Calculations on neutral V(Nb) (site 3 of 5) in ZnWNb14 (space group P4/mmm, No. 123) (supercell size: 32 atoms, reference: pure elements) with optB88-vdW (remark: doubtful: it includes the strain energy of another functional's geometry) yield an E_form of 2.07 eV.

With r2SCAN meta-GGA, we obtain for a neutral O vacancy (site 6 of 9) in SrPb2Ti3O9 (space group Pm) (30-atom cell, from the pure elements) an E_form of 5.45 eV.

Calculations on neutral V(Al) (site 3 of 3) in Al3B5N5P3 (space group Cm, No. 8) (supercell size: 32 atoms, reference: pure elements) with rVV10 yield an E_form of 4.79 eV.

With r2SCAN meta-GGA, we obtain for a neutral W-on-Mo antisite (site 4 of 4) in TaW5Mo3 (space group P-1) (36-atom cell, from the pure elements) an E_form of 0.04 eV.

Calculations on a neutral Rh vacancy in RhPtNi2Ge2 (space group P4mm) (24-atom cell, from the pure elements) with DFT (PBEsol) yield an E_form of 0.97 eV.

Calculations on neutral V(N) (4-fold site) in TiBaN2 (space group P4/nmm, No. 129) (supercell size: 32 atoms, reference: pure elements) with SevenNet-l3i5 (machine-learned potential) yield an E_form of 2.81 eV.

Calculations on neutral Te(Sb) in AcNa2SbTe4 (space group P2/m, No. 10) (supercell size: 32 atoms, reference: pure elements) with r2SCAN meta-GGA yield an E_form of 1.38 eV.

With DFT (PBEsol), we obtain for a neutral Mg-on-Zr antisite in Mg2Zr3Pd3 (space group P63/mcm) (32-atom cell, from the pure elements) an E_form of 0.04 eV.

Calculations on a neutral C interstitial in Pt5Cu (space group P4/mmm) (24-atom cell, Pt-rich) with HSE06 hybrid DFT (remark: doubtful: it includes the strain energy of another functional's geometry) yield an E_form of 1.59 eV.

Calculations on neutral Pd(La) (12-fold site) in Pd5La2Si2 (space group P4/mmm, No. 123) (supercell size: 36 atoms, reference: pure elements) with PET-OMAD-S (machine-learned potential) yield an E_form of 2.07 eV.

Calculations on neutral W(Ni) in NiCo2W (space group P4/mmm, No. 123) (supercell size: 32 atoms, reference: pure elements) with optB88-vdW (remark: doubtful: it includes the strain energy of another functional's geometry) yield an E_form of 1.34 eV.

With r²SCAN+D3(BJ)-ATM, we obtain for neutral V(Hf) in ZrHfGe2 (space group R-3m, No. 166) (supercell size: 52 atoms, reference: pure elements) an E_form of 4.53 eV.

Calculations on a neutral Si vacancy in Fe6GeSi (space group P4/mmm) (32-atom cell, from the pure elements) with MACE-MPA-0 (machine-learned potential) yield an E_form of 3.05 eV.

With vdW-DF-cx, we obtain for a neutral Ta-on-Ir antisite in TaIr (space group P4/mmm) (32-atom cell, Ta-rich) (remark: doubtful: it includes the strain energy of another functional's geometry) an E_form of 0.48 eV.

With DFT-LDA, we obtain for neutral V(Ag) in AgCsSe4 (space group P2_12_12_1, No. 19) (supercell size: 24 atoms, reference: pure elements) (remark: doubtful: it includes the strain energy of another functional's geometry) an E_form of 1.01 eV.

With DFT (PBEsol), we obtain for neutral V(O) (site 2 of 3) in α-CuSr2B2O6 (supercell size: 44 atoms, reference: pure elements) an E_form of 3.94 eV.

Calculations on neutral Xe(i) in SrCsBr3 (space group R-3, No. 148) (supercell size: 30 atoms, reference: pure elements) with MACE-MPA-0 (machine-learned potential) yield an E_form of 0.10 eV.

With r2SCAN meta-GGA, we obtain for neutral Cu(i) in Sc5SbBi4 (space group Immm, No. 71) (supercell size: 30 atoms, reference: pure elements) an E_form of 0.49 eV.

With PET-MAD-S 1.6 (machine-learned potential), we obtain for neutral F(i) in AsS (space group C2/m, No. 12) (supercell of 36 atoms, under arsenic-rich conditions) (remark: doubtful: it includes the strain energy of another functional's geometry) an E_form of -2.15 eV.

With HSE06 hybrid DFT, we obtain for neutral H(i) in RhNiF6 (space group P312, No. 149) (supercell size: 24 atoms, reference: pure elements) (remark: doubtful: it includes the strain energy of another functional's geometry) an E_form of -1.16 eV.

With PET-MAD-S 1.6 (machine-learned potential), we obtain for neutral Ca(Te) (next to 3 Ca, 1 Sc and 2 Y) in ScY3Ca4Te8 (space group R-3m, No. 166) (supercell size: 32 atoms, reference: pure elements) an E_form of 5.01 eV.

Calculations on neutral V(Al) (9-fold site) in Al16Rh7Ti6 (space group Fm-3m, No. 225) (supercell size: 29 atoms, reference: pure elements) with DFT (PBEsol) yield an E_form of 2.81 eV.

Calculations on neutral V(Zn) in ZnPt2Rh (space group Cmmm, No. 65) (supercell size: 32 atoms, reference: pure elements) with DFT (PBEsol) yield an E_form of 1.88 eV.

Calculations on a neutral Sc vacancy (site 2 of 2) in LaYSc6 (space group P-6m2) (24-atom cell, from the pure elements) with HSE06 hybrid DFT (remark: doubtful: it includes the strain energy of another functional's geometry) yield an E_form of 1.34 eV.